First-principles data

When the reaction AsH2C(CH3)3(g) + Cl* → AsHC(CH3)3* + HCl(g) (exchange with a surface group; the molecule's H atom bonds to the surface group's Cl atom, and the rest of the molecule stays on the surface) at a surface In atom on otherwise clean 2×2-reconstructed InP(111)A (a neighbouring P bears H, 1.80 nm² cell) is calculated with r2SCAN+rVV10, the transition-state interatomic distance of the H–Cl bond made in the reaction is 1.36 Å, the R(As-H) in the transition-state geometry, bond broken is 2.26 Å, the R(In-Cl) in the transition-state geometry, bond broken is 3.38 Å and the lower bound on the TS imaginary frequency is 26 cm^-1.